DFT results

| formula | system | theory | remark | result |
|---|---|---|---|---|
| Si(100)-(2×1), with one F on each dimer atom | one impact of a neutral 5 eV H atom, incident along the normal, on a line that passes 1.31 Å from Si 2.5 Å below the top and 0.63 Å from Si 3.9 Å below the top, slab at 0 K, depths below the host's highest atom, negative above it | r2SCAN molecular dynamics | one trajectory, not a mean | gain in potential energy (at 0.3 fs) -0.01 eV; gain in potential energy (at 2.3 fs) 0.00 eV; gain in potential energy (at 4.4 fs) 0.04 eV; gain in potential energy (at 6.4 fs) 0.04 eV; gain in potential energy (at 8.5 fs) -0.05 eV; gain in potential energy (at 10.5 fs) -0.18 eV |
| (0001) surface of β-Si₃N₄ bearing 6.0 OH and 6.0 NH per nm² | recoil ejection of NH from the surface, kick along the outward normal to the group NH as a whole, which has 2 N-Si bonds to the surface and whose N lies 1.35 Å below the highest atom, 1.50 nm² cell at 0 K, one trajectory after a recoil of 11.47 eV | r2SCAN molecular dynamics | - | gain in potential energy (at 59.51 fs) 9.61 eV; gain in potential energy (at 74.95 fs) 8.96 eV; gain in potential energy (at 91.82 fs) 8.46 eV |